Within HSE06, the (110) surface of Cd2GeSiAs4 (I-4) (ending in As over CdGe, from the bulk band edges) is found to have an electron affinity (EA) of 4.19 eV.
Within r2SCAN+rVV10, the SbPO$_4$(101) surface (P2$_1$/m, No. 11) (O-terminated, with O and P beneath, from the bulk band edges) is found to have a valence band maximum below the vacuum level of 7.83 eV.
Carbon at the nitrogen position in Ga$_{27}$As$_{26}$N (P1, No. 1) was studied in HSE06, where its ε(-1/0) − E$_v$ equals 0.02 eV and its E$_c$ − ε(-1/0) equals 1.04 eV.
Within r2SCAN+rVV10 with HSE06 band edges, Sb on Sn's site in Sn2TeS3 (C2/m) (site 4g at 0 0.25 0) is found to have an ε(0/+1) − E$_v$ of 0.41 eV, an E$_c$ − ε(0/+1) of 0.65 eV, an ε(-1/0) − E$_v$ of 0.59 eV and an E$_c$ − ε(-1/0) of 0.47 eV.
Within r2SCAN+rVV10 with HSE06 band edges, a selenium vacancy in Li$_2$SnSe$_3$ (Cc, No. 9) (site 4a: 0.12 0.1 0.37) (remark: further charges may be stable) is found to have a no. of unpaired electrons for defect charge +2 of 0.00, a no. of unpaired electrons for defect charge +1 of 1 and a no. of unpaired electrons for defect charge 0 of 0.00.
Within r2SCAN, the (01-11) surface of HfAl4C4 (P-3m1) (ending in Al over Al, HfC2, Al, Al and C and, on the other side, ending in C over Al) is found to have a mean surface energy γ of 2.19 J m-2 and a mean direction-averaged surface stress (tensile positive) of 0.3 N/m.
Within r2SCAN, the Sr$_2$B$_2$O$_5$(211) surface (P2$_1$/c, No. 14) (terminated by 2 O, with 2 O and Sr$_2$B$_2$O$_2$ beneath) is found to have an occupied surface-state energy referenced to the valence band top of 0.39 eV, a depth of empty surface states below the conduction band minimum of 0.22 eV and an average surface stress (f$_{xx}$ + f$_{yy}$)/2 (positive in tension) of 0.4 N/m.
the Ag$_2$SnGeS$_4$(010) surface (Pmn2$_1$, No. 31) (terminated by 2 S, with 2 Ag beneath) was studied in r2SCAN, where its outward shift δz of outer S atoms with respect to mid-slab equals 0.06 Å.
Within r2SCAN, a small hole polaron in Sr$_2$Pt(OH)$_8$ (P2$_1$/c, No. 14) is found to have a trapping energy E$_{trap}$ of 0.81 eV, an E$_t$ − E$_v$ of 1.70 eV and a lattice deformation energy of 0.89 eV.
Within RPA+ on HSE06's orbitals, migration of the S$_{O}$–V$_{O}$ pair in ZnO (wurtzite, charge state 0) (remark: In r2SCAN, at the highest saddle, a mostly filled level lies 0.18 eV above the host's conduction edge, so with that method's gap the defect may not hold this charge there; this method missed its lab check) is found to have an energy barrier for diffusion within the (0 0 1) plane of 2.94 eV.
Interstitial silicon in Ba$_3$CaSi$_2$ (Ibam, No. 72) was studied in r2SCAN with HSE06 band edges (remark: further charges may be stable), where its ε(-1/+1) − E$_v$ equals 0.24 eV and its E$_c$ − ε(-1/+1) equals 0.10 eV.
Zr on Y's site in orthorhombic LaYO3 (Pnma) (in the growth that favours it most) was studied in r2SCAN with HSE06 band edges (remark: further charges may be stable), where its formation energy at the VBM for charge state +1 equals -4.41 eV, its formation energy at the VBM for charge state 0 equals 0.86 eV, its formation energy at the VBM for charge state -1 equals 6.30 eV, its formation energy at the VBM for charge state -2 equals 11.72 eV and its formation energy at the VBM for charge state -3 equals 17.29 eV.